r2SCAN+U+rVV10 predicts that NbVCl6 in P-31m has a modulus of rigidity of 9 GPa and an E of 24 GPa. r2SCAN gives CeB2C in R-3m (no spin) a modulus of rigidity of 123 GPa and an E of 297 GPa. r2SCAN predicts that NaCaCl3 in R-3 has a modulus of rigidity of 10 GPa and an E of 28 GPa. r2SCAN+rVV10 predicts that LiNb6Cl19 in Pmma has a modulus of rigidity of 13 GPa and an E of 34 GPa. PBEsol predicts that Hf3TiN4 in R-3m has a modulus of rigidity of 176 GPa and an E of 437 GPa. r2SCAN predicts that RuGaO₄ in P2₁/c has a modulus of rigidity of 97 GPa and an E of 256 GPa. r2SCAN predicts that PdMg₈ in I4/mmm has a modulus of rigidity of 24 GPa and an E of 61 GPa. r2SCAN predicts that Cr₅B₃ in I4/mcm has a modulus of rigidity of 216 GPa and an E of 526 GPa.